First-principles data

| Crystal | Space group | System | Method | Remark | Surface energy [J/m²] |
|---|---|---|---|---|---|
| Cu4S3 | P63/m | (11-20) surface | r²SCAN | - | 0.40 |
| (11-23) AgTcO3 surface | R-3c | - | r²SCAN | perhaps lowered by a distortion | 0.79 |